Calculated properties

Q: What does HSE give for Pca2₁ ZrO2 with 12.5% In on cation sites, compensated by vacancies on 3.12% of O sites (fully relaxed, single Zr28In4O62 SQS)?
A: The ⟨ε^S⟩, static relative permittivity is 26.2, the long-axis (a) static dielectric constant, strain-clamped is 21.0, the static dielectric tensor component ε22 at constant strain is 25.4 and the κ along the polar axis c (static, fixed strain) is 32.2.

Q: What does optB88-vdW//r2SCAN+rVV10 give for the reaction Hf(NEtMe)4 → Hf(NEtMe)3* + NEtMe* (Hf(NEtMe)4 = tetrakis(ethylmethylamido)hafnium) on pristine TiN(100) (1.16 nm² supercell) (remark: not checked against measurements)?
A: The E(adsorbed products) − E(separated reactants) is -2.30 eV.

Task: estimate the HSE result for PPd3 (#62) (r2SCAN cell and atomic positions, with b > a > c).
Answer: Sharvin conductance per unit area through the (111) plane 0.430 ×10¹⁵ S/m²

Q: What does HSE06 ΔSCF give for a Si atom (bonded to 3 O at 1.62 to 1.67 Å and 1 Si at 2.35 Å; 1.4 Å from the defect's centre; 3.1 Å into the amorphous SiO2 from the interface) at an O vacancy (charge 0; 4.0 Å into the amorphous SiO2 from the interface) in a stack of SiO2 on Si3N4 (remark: atoms' shifts narrowly missed their lab check; one small model of the interface; the frozen core made Si's shifts 12% too large in test molecules; includes this model's interface dipole)?
A: The silicon 2p binding energy minus its average over the interior of the amorphous Si3N4 lacking the defect is 0.80 eV.

Task: estimate the r2SCAN+rVV10 result for the band of the rock of GeH3 bonded to Ge (2 modes per cell) at the reacting site before the step GeH3* → GeH* + H2(g) (at two bonded surface atoms (Ge-GeH3 and Ge-H)) on Ge(110) covered with hydrogen except at the reacting site (cell area 1.4 nm²).
Answer: harmonic vibrational frequency of the band's lowest mode 452 cm⁻¹ and highest harmonic frequency in the band 464 cm⁻¹

Q: What does RPBE ΔSCF on r2SCAN+rVV10 geometries give for an F atom (bonded to 3 Mo of the surface; one of 6 alike) of reacted SF6 (split into S (on Mo) and 6 × F (on Mo)) on bare Mo(110) (coverage 0.89 per nm²) (remark: its lab check passed, but had no case like this; other products may be lower)?
A: The F 1s core-level binding energy relative to EF (calibrated against one experimental peak) is 684.60 eV.

Q: What does r²SCAN give for B(i) migration in rhodium (#225) (B in 4-fold Rh coordination at the rate-determining saddle point for three-dimensional diffusion)?
A: The QTAIM atomic charge q(B) is 0.89 e and the volume of the B atom's Bader basin is 4.6 Å³.

Task: estimate the r²SCAN result for a Zn atom (with a share of the trapped electrons; neighbours O at 1.94, 1.98 and 2.00 Å; nearest metal Zn at 2.50 Å; 1.76 Å from the defect) at an O vacancy holding one H (charge -1; as H on metal; the missing O was bonded to 4 Zn; nearest metals Zn at 1.6 Å, Zn at 1.8 Å, Zn at 1.9 Å, Zn at 2.1 Å and Zn at 2.9 Å) in amorphous GaZnO_x (Ga/Zn = 1/2) (remark: such values missed their lab check; a learned potential made the glass; it may ionize in a larger cell; metals trap two of the electrons, and in HSE06 such forms are almost never as stable as charge +1).
Answer: C_Q(⁶⁷Zn) 13.1 MHz and electric field gradient asymmetry parameter 0.44

Task: estimate the r²SCAN result for an In atom (bonded to 6 O; 2.65 Å from the defect) at an O vacancy holding two H (charge +2; as one H on metal and a hydroxyl; the missing O was bonded to 4 In; nearest metals In at 2.1 Å, In at 2.2 Å, In at 2.3 Å, In at 2.3 Å and In at 3.4 Å) in a-InGaZnO (In:Ga:Zn = 10:1:1) (remark: such values missed their lab check, which had only other elements; a learned potential made the glass).
Answer: ¹¹⁵In C_Q 195 MHz and electric field gradient asymmetry parameter 0.15

Task: estimate the r2SCAN+rVV10+SOC result for Se_Sn in free-standing puckered monolayer SnSe (remark: a shallow level, mostly set by the cell's size; depends on the cell's size; the same atoms are lower as another defect; one charge is never the lowest in HSE06 (negative U); an unsure charge correction; such values missed their lab check).
Answer: (-/2-) double acceptor level above the valence band 0.53 eV, (-/2-) double acceptor level below the conduction band 0.77 eV and CTL (-1/-2) w.r.t. vacuum -4.12 eV

Task: estimate the r²SCAN result for V_O defect in amorphous In-Ga-Zn oxide, In/Ga/Zn = 3/2/1 (EF at CBM, ½O2 as reference state, 174-atom structure no. 1) (remark: a learned potential made the glass; not checked against measurements).
Answer: combined formation (lowest) and long-range migration energy, E_f + Eb, in the +2 charge state 3.39 eV

Q: What does r2SCAN+rVV10 give for Si0.5Ge0.5(100)-(2×1), with one H on each dimer atom, after adsorbing 1.6 HF per nm² (1.23 nm² cell) (remark: a rebuilt layer, which a real surface needn't reach; one random arrangement of the alloy; this method missed its lab check on level shifts)?
A: The VBM of the upper half of the slab vs. vacuum is -5.21 eV and the LUMO level of the upper half of the slab relative to vacuum is -3.71 eV.